Computed values

r2SCAN+rVV10 predicts that an AgI(100)/Ca₂Si(100) stack has a work of separation of 1.33 J m⁻², a shortest interfacial contact distance of 2.51 Å and an interface dipole Δ of 3.27 eV.